Computed values

OH overlayer on δ-Ni2Si(100) with Ni termination (Miller indices for b < a < c), surface cell area 1.05 nm² by r²SCAN+rVV10//rev-vdW-DF2 (remark: not checked against measurements; the surface itself rearranges) -> E_form per adsorbate (mean, 7.6 nm⁻², reference states H2O(g), H2(g)) -0.61 eV, E_form per adsorbate (mean, 9.6 nm⁻², reference states H2O(g), H2(g)) -0.57 eV, E_form per adsorbate (mean, 11.5 nm⁻², reference states H2O(g), H2(g)) -0.50 eV, E_form per adsorbate (mean, 13.4 nm⁻², reference states H2O(g), H2(g)) -0.31 eV